optB88-vdW//rev-vdW-DF2 run on elementary step cyclo[C(CH)CCCHCH(O)]* + O* -> cyclo[C(CH)CCCCH(O)]* + OH* on the Ir(100) surface (remark: the same calculation in rev-vdW-DF2 missed its lab check) finished: activation barrier with respect to the separately adsorbed reactants = 1.56 eV
HSE06 on r²SCAN+rVV10 geometries run on antipolar orthorhombic (Pbca) Hf0.5Zr0.5O2 with Er on 6.25% of the cation sites and compensating vacancies on 1.56% of the O sites, clamped to the polar phase's (111) plane at -2% biaxial strain, in its own lowest orientation, one quasi-random Hf15Zr15Er2O63 cell (remark: not checked against measurements) finished: ΔE vs. polar Pca21 film = -7.4 meV per formula unit
PBEsol on HSE06 geometries run on SiO2 on the (001) surface of Si0.5Ge0.5 constrained in plane to the silicon lattice, O vacancy (charge 0; 2.7 Å into the amorphous SiO2 from the interface; nearest its centre are Si at 1.2 Å, Si at 1.5 Å and O at 2.1 Å) in a stack (remark: atoms' shifts narrowly missed their lab check; one small model of the interface; the alloy is an ordered stand-in) finished: initial-state ΔBE(O 1s) due to the defect (single atom, lower ΔBE of 2 site types 3.8 Å from defect center) = -0.05 eV, defect-induced O 1s XPS binding energy shift in the initial-state approximation for the one atom of the higher-valued of 2 types located 3.8 Å from the center of the defect = 0.04 eV, defect-induced initial-state Si 2p CLS of a single atom at 3.8 Å from the centre of the defect = 0.03 eV, mean initial-state Si 2p core-level shift (CLS) in binding energy due to the defect for 2 atoms at 3.9 Å from its centre = 0.01 eV
r2SCAN meta-GGA run on amorphous In-Zn oxide (In:Zn = 1:2), Zn atom (bonded to 5 O; to 4 O without the defect; 2.80 Å from the defect) at an O vacancy (charge +2; the missing O was bonded to 2 In and 2 Zn; nearest metals In at 2.4 Å, In at 2.4 Å, Zn at 2.5 Å, Zn at 2.5 Å and Zn at 2.8 Å) (remark: not checked against measurements; a learned potential made the glass; includes a lasting rearrangement of the glass; without the cell's charged background, about 0.2 eV higher per unit of positive charge; with the core hole its sign may differ) finished: initial-state Zn 1s binding energy relative to the average for zinc in the defect-free film = 0.11 eV, Zn 1s BE shift (initial state only, same atom, defective minus pristine) = -0.10 eV
rev-vdW-DF2//r²SCAN+rVV10 run on α-cristobalite SiO2(101) slab with 4.9 single Si–OH groups per square nanometer of surface, reaction Zn-O-H* + SiCl4 → Zn-O-SiCl3* + HCl (next cycle's ligand exchange; following O-H* + ZnMe2 → O-ZnMe* + CH4 and then O-ZnMe* + H2O → O-Zn(OH)* + CH4; the grafted Zn is bonded to one O and one OH of the surface), calculated in a cell of 1.63 square nanometers (remark: not checked against measurements) finished: E_ads before reaction (negative = bound) = -0.42 eV, overall reaction energy at the most favourable site found (isolated reactants → isolated products) = -0.55 eV
r2SCAN meta-GGA run on 2H-tungsten(IV) selenide, P atom occupying a Se lattice site (PSe), 2H polytype, at the measured lattice, charge 0, C3v symmetry, atom: the defect's P, with 3 W as neighbours finished: Einstein wavenumber ν̃_E in the stiffest direction with the remaining atoms held fixed = 345 cm^-1, middle principal Einstein frequency of the atom with the rest of the lattice held fixed = 341 cm^-1, ν̃_E (softest axis, all other atoms fixed) = 336 cm^-1
LAK on r²SCAN geometries run on amorphous In-Ga-Zn oxide (In:Ga:Zn = 1:3:6), O atom (bonded to 1 Ga and 2 Zn at 1.80 to 1.92 Å), defect-free, quenched sample 6 (remark: such values missed their lab check; a learned potential made the glass) finished: C_Q (e²qQ/h) of ¹⁷O = 4.81 MHz
r²SCAN+rVV10 run on a single Au adatom on bare NiAl(110), unreacted with the surface (remark: this method missed its lab check) finished: adatom binding energy E_b, free-atom reference (positive = bound) = 3.65 eV
LAK on r²SCAN geometries run on a-Ga-Zn-O (cation ratio Ga:Zn = 1:2), Ga atom (bonded to 5 O; 2.73 Å from the defect) at interstitial H (charge +1; as a hydroxyl; nearest metals Ga at 2.4 Å, Zn at 2.5 Å, Zn at 2.5 Å, Zn at 2.7 Å and Zn at 2.7 Å) (remark: such values missed their lab check; a learned potential made the glass; includes a lasting rearrangement of the glass) finished: ⁷¹Ga quadrupole coupling C_Q (eQV_zz/h) = 17.1 MHz
HSE06 hybrid DFT run on cubic La2O3 (Ia-3), Mg on La's site, on the 8a site with 6 O neighbours at a mean 2.45 Å (remark: r2SCAN misplaces the host's 4f levels; the host's gap may be too narrow; not checked against measurements) finished: charge-state transition level (+1/+2) referenced to the VBM = 0.83 eV, charge-state transition level (+1/+2) under the CBM = 4.11 eV, charge-state transition level (-1/+1) referenced to the VBM = 1.30 eV, charge-state transition level (-1/+1) under the CBM = 3.64 eV
DFT-LDA run on La,Sc-codoped polar orthorhombic (Pca2_1) ZrO2 with La on 6.25% and Sc on 6.25% of the cation sites and compensating vacancies on 3.12% of the O sites, stress-free, Zr28La2Sc2O62 SQS supercell, one configuration (remark: not checked against measurements; a more distorted form of the stress-free polar phase is lower) finished: computed band gap (counting any defect levels) = 3.37 eV
r²SCAN+rVV10 run on RuCp2 adsorbed on Si(111), with one OH on each top Si atom, molecularly adsorbed at 0.87 per nm² (remark: an idealized termination; some Bader basins are ill defined) finished: net Bader charge of the adsorbate = 0.06 e
r²SCAN+rVV10 run on a free-standing (100) film of 6 cation layers cut from non-polar orthorhombic (Pbcn) ZrO2, indexed on a 5.0 × 5.6 × 5.2 Å cell, with 1 × (O replaced by 2 F) on each face per 29 Å² cell (remark: the same calculation in HSE06 missed its lab check; the Pbcn crystal isn't quite a minimum; the k-mesh can miss a band edge) finished: IP (bulk VBM, average of both sides) = 9.02 eV
HSE06 hybrid DFT run on Pd adatom on a freestanding 1T-phase PtS2 monolayer (remark: such values missed their lab check) finished: charge-state transition level (0/+1) referenced to the VBM = 0.81 eV, charge-state transition level (0/+1) under the CBM = 1.88 eV, ε(+1/0) − E_vac = -6.21 eV
ωB97X-D3(BJ) run on transition state of the gas-phase ligand exchange Pt(CH3)2(cod) + SiCl4 → Pt(CH3)(cod)Cl + SiCl3CH3, singlet path; cod: 1,5-cyclooctadiene finished: breaking Pt–C bond length = 2.44 Å, breaking-bond Pt-C MBO = 0.29, breaking Si–Cl bond length = 2.36 Å, breaking-bond Si-Cl MBO = 0.72, d(Pt–Cl) of the forming bond = 3.46 Å, Mayer bond order of the developing platinum–chlorine bond = 0.16
rev-vdW-DF2 run on reaction Rh(cod)(Cp)* → Rh(cyclo[CCHCHCHCH])(cod)* + H* on Rh(211) precovered with 1.1 (Cp) per nm², 1.78 nm² cell, cod: 1,5-cyclooctadiene (remark: this method missed its lab check on clean surfaces' barriers) finished: transition-state energy referenced to the vapor-phase reactant = -2.14 eV, ΔE_a,app (covered − clean), with gas-phase reference states = 0.55 eV
LAK on r²SCAN geometries run on amorphous In-Ga oxide (In:Ga = 3:1), O atom (bonded to 2 In and 2 Ga at 1.91 to 2.24 Å), defect-free, quenched sample 5 (remark: such values missed their lab check; a learned potential made the glass) finished: C_Q (e²qQ/h) of ¹⁷O = -3.10 MHz
r²SCAN ΔSCF on r²SCAN+rVV10 geometries run on TiN(111), with a full layer of NH in the places of the next N, surface N atom (bonded to H and 3 Ti, and to B of the adsorbate; donating 2 H bonds to N; 0.2 Å above the adsorbate-free surface's top heavy atom) beside intact adsorbed BF3, coverage 1.08 per nm² (remark: its lab check passed, but had no case like this; an idealized termination) finished: E_B(N 1s) (E_F = 0, calibrated to one experimental line) = 397.19 eV, XPS chemical shift of N 1s from the substrate component = -0.03 eV, N 1s CLS in the initial-state approximation, relative to the substrate peak = -0.86 eV, N 1s core-level shift from the substrate line (final-state part only) = 0.83 eV
DD-PBE0 on HSE06 geometries run on m-hafnium dioxide, N–In defect pair (NO–InHf), charge -1, spin 1/2, on the O site with 3 Hf at a mean 2.08 Å, about C1 symmetry, nucleus: O with 4 Hf at 2.13 to 2.25 Å, 2.94 Å from the atom with the most spin (remark: this charge is never the stable one) finished: a_iso(¹⁷O) = -5.82 MHz, anisotropic ¹⁷O hyperfine coupling constant b (A∥ = a + 2b) = -2.55 MHz, electric quadrupole interaction constant eQV_zz/h of O-17 = -0.66 MHz, local spin population from Voronoi analysis = 0.015 electrons
rev-vdW-DF2 run on Si2Cl6 adsorbed on Co/Si-terminated CoSi(100) precovered with 2.6 Me-amd per nm², 1.56 nm² cell, Me-amd: N,N'-dimethylacetamidinate finished: minimum bond length from adsorbed-species silicon to surface cobalt = 2.26 Å, minimum bond length from adsorbed-species chlorine to surface cobalt = 2.29 Å, maximum Cl-Si bond length within the adsorbate = 2.39 Å, intra-adsorbate Si–Si bond length = 2.40 Å
transition-state theory with Eckart tunneling on PBE0-D3(BJ)//ωB97X-D3(BJ) run on homogeneous gas-phase protolytic reaction between WF6 and PH3 producing W(PH2)F5 and HF (remark: the same calculation in ωB97M-V missed its lab check on rates) finished: log10 of the high-pressure-limit rate constant (cm³ molecule⁻¹ s⁻¹) at 100 °C = -34.9, log10 of the high-pressure-limit rate constant (cm³ molecule⁻¹ s⁻¹) at 200 °C = -30.3, log10 of the high-pressure-limit rate constant (cm³ molecule⁻¹ s⁻¹) at 300 °C = -27.2, log10 of the high-pressure-limit rate constant (cm³ molecule⁻¹ s⁻¹) at 400 °C = -25.0
optB88-vdW on rev-vdW-DF2 geometries run on clean RuAl(110), ordered monolayer of the alkyne C6H10 (R-C≡CH → RCC* + ½ H2, R = butyl), 3.99 molecules/nm², 1 per cell (remark: this kind of calculation missed its lab check; r2SCAN+rVV10's magnetism here may be an artefact; such changes were mostly too negative; noisy by about 0.05 eV) finished: change in work function after coating (Δφ) = -0.72 eV
r²SCAN+rVV10 run on six-coordinated surface site of ScF3(100), reaction Sc(py)* + 3 F* → Sc vacancy + ScF3(py)(g) (py = pyridine) at a top Sc atom (originally bonded to 6 F), simulation cell with a 1.62 nm² cross-section parallel to the surface (remark: not checked against measurements; a state may be metastable; includes a rearrangement of the surface; the vacancy's form may be peculiar to r2SCAN+rVV10) finished: desorption energy of the volatile etch product = 4.42 eV
r2SCAN meta-GGA run on Ti substituting for Sc at the coincidence interface of Al3Sc(111) with Si-terminated 3C-SiC(111), most stable site, one solute atom per 1.16 nm², matched at 4:13 surface cells, rotated by 13.9°, SiC strained by 4.1% and 4.1% (remark: an idealized interface, with no sites tried inside the SiC) finished: shortest Ti-Al distance from the solute = 2.67 Å, shortest Ti-Si distance from the solute = 2.67 Å, net atomic charge of the Ti solute (Bader) = 0.91 e, Hirshfeld-partitioned magnetic moment of solute Ti = 0.00 μB, Voronoi cell volume of the Ti solute = 15.8 Å^3
rev-vdW-DF2//r²SCAN+rVV10 run on β-Si3N4(0001) with 6.0 NH2 and 6.0 NH per nm², reaction N-H* + CoCp(CO)2 → N-Co(CO)2* + CpH (first ligand exchange), 1.50 nm² cell (remark: r2SCAN+rVV10 missed its lab check on barriers) finished: surface reaction barrier from the adsorbed reactant, E_act = 2.05 eV, transition-state energy relative to the separated reactants = 1.58 eV, activation energy of the reverse reaction starting from the adsorbed products = 0.36 eV
ωB97M-V//ωB97X-D3(BJ) run on the gas-phase protolysis Ta(CH3)Cl2F2 + HF → TaCl2F3 + CH4 (remark: this method missed its lab check on activation energies) finished: enthalpic barrier at 298 K from infinitely separated reactants along the singlet reaction path = 10.7 kJ mol⁻¹
HSE06 hybrid DFT run on gallium monophosphide, vacancy–Cd defect pair (VGa–CdGa), most stable geometry for each charge state (remark: not checked against measurements) finished: hydrostatic strain-induced shift in formation energy for charge state q = -2 at ΔV/V = -1.5%, with E_F at the valence band maximum = -105 meV, hydrostatic strain-induced shift in formation energy for charge state q = -2 at ΔV/V = +1.5%, with E_F at the valence band maximum = 83 meV, formation energy relative to the unstrained crystal at -2% biaxial strain in the (001) plane, most stable orientation, defect charge -2, Fermi energy at the valence band edge = -630 meV, formation energy relative to the unstrained crystal at +2% biaxial strain in the (001) plane, most stable orientation, defect charge -2, Fermi energy at the valence band edge = -306 meV, change in defect formation energy at -1% strain under uniaxial stress along [110] for charge state -2, most favorable orientation, Fermi level at the VBM = -347 meV, change in defect formation energy at +1% strain under uniaxial stress along [110] for charge state -2, most favorable orientation, Fermi level at the VBM = -97 meV
r2SCAN meta-GGA run on GaN (P63mc), ordered alloy with Sc on 1 of 6 Ga sites, wurtzite structure, neutral Ga5ScN6 cell of symmetry P31m, in shear on (10-10) along [-12-10], other stresses relaxed finished: shear stress based on instantaneous area at a shear strain γ of 21% = 13.9 GPa, shear stress based on instantaneous area at a shear strain γ of 24.5% = 14.6 GPa, shear stress based on instantaneous area at a shear strain γ of 26.3% = 14.7 GPa, shear stress based on instantaneous area at a shear strain γ of 28% = 14.6 GPa, shear stress based on instantaneous area at a shear strain γ of 29.8% = 14.4 GPa, shear stress based on instantaneous area at a shear strain γ of 31.5% = 13.9 GPa
HSE06 hybrid DFT run on rutile (titanium(IV) oxide), Rh atom occupying a Ti lattice site (RhTi), charge +1, spin 1, about Cs symmetry, nucleus: Rh with 6 O at 1.82 to 1.99 Å, part of the defect and with the most spin (remark: transition-metal guests' couplings missed their lab check; the orbital term is left out, and may be large) finished: isotropic ¹⁰³Rh hyperfine coupling a = 37.6 MHz, anisotropic ¹⁰³Rh hyperfine constant b (A∥ = a + 2b) = -10.3 MHz
r²SCAN+rVV10 run on Sn(NMe2)4 adsorbed on Ge(100)-(2×1), with one OH and one H on each dimer, and every OH on the same side of the row, molecularly adsorbed at 0.78 per nm² (remark: not checked against measurements; at best metastable, as a reacted form is lower in r2SCAN+rVV10) finished: adsorption energy E_ads (negative = exothermic) = -1.16 eV
r²SCAN+rVV10 + transition-state theory with a kT/h prefactor run on a regular Al-O bond near the interface of SiO2 on the polar faces of Al0.25Ga0.75N, 0.1 Å into the amorphous SiO2 from interface 1, the metal face, (0001), of Al0.25Ga0.75N against SiO2, total charge 0, reaction: Al-O + H2O → Al-OH + H-O (remark: one path at one site in one model; may include a change elsewhere in the stack; not checked against measurements) finished: log10 of the ZPE-corrected forward rate constant in s⁻¹ at 125 °C = -17.0, log10 of the ZPE-corrected forward rate constant in s⁻¹ at 400 °C = -4.6
ωB97M-V/SMD//B3LYP-D4 with no outer waters run on [Ce(C2H5O7P2)(H2O)6] species in an aqueous medium, dodecahedral, doublet, ligand bound by 2 phosphoryl O, protonated at alcohol O and phosphoryl O; ligand, in any protonation state: 1-hydroxyethane-1,1-diphosphonate finished: orbital energy of the HOMO = -8.599 eV, LUMO eigenvalue (state may have diffuse character) = 0.394 eV, gas-to-solution transfer energy (continuum solvent model) = -483.0 kJ mol⁻¹, electric dipole moment = 32.05 D